Simulation summary

Crystal & Space group & System & Functional & Remark & Result & observed \\
\hline
LuSi2NbO8 & I-4 & - & DSH+SOC & - & theoretical bandgap energy 5.3 eV & - \\
TiInSeS & R3m & - & r²SCAN-L & - & density of states N(E) averaged over approximately E$_{F}$ ± 0.2 eV 0.596 states/eV per atom; ⟨v$_{F}$⟩ 3.772 10⁵ m/s & - \\
PtNi$_{2}$Co$_{3}$ & P4/mmm & - & BEEF-vdW & - & frequency of the lowest Γ-point optical mode (negative values denote imaginary frequencies) 83.80 cm⁻¹ & - \\
TaNi2Al & Fm-3m & -0.5% biaxial strain in the (001) plane & WC & - & theoretical bandgap energy 0.0 eV & unstrained TaNi2Al (Heusler, Fm-3m): band gap 0 eV (a metal, no gap) \\
BeZn$_{3}$Se$_{4}$ & P$\bar{4}$3m & - & r²SCAN & - & direction-averaged optical dielectric constant 6.174; static refractive index n(0) averaged over directions 2.485; birefringence (n$_{e}$ − n$_{o}$) 0.000 & - \\
ZrNbCN & P21/m & - & PBEsol & - & Debye characteristic temperature from elastic data 708.3 K & - \\
NaCaCdBi & F-43m & - & PBEsol & without LO-TO splitting & highest Γ-point phonon frequency 159 cm⁻¹ & - \\
TaS & P63/mmc & - & rSCAN & - & theoretical bandgap energy 0.0 eV & - \\
Cs$_{2}$SrMgBi$_{2}$ & P$\bar{4}$m2 & - & HSE06 & - & formation energy from the elements -0.7 eV per atom & - \\
Zn2SSe & R3m & - & HSE06 & - & theoretical smallest direct gap 2.629 eV & - \\
Ta$_{3}$In & P4/mmm & (100) biaxial strain, ε = +2.4% & HISS+SOC & - & V/N 19 Å³ per atom & - \\
MgHg$_{2}$Zn$_{2}$Se$_{5}$ & I$\bar{4}$m2 & - & SCAN & - & theoretical bandgap energy 0.5 eV & - \\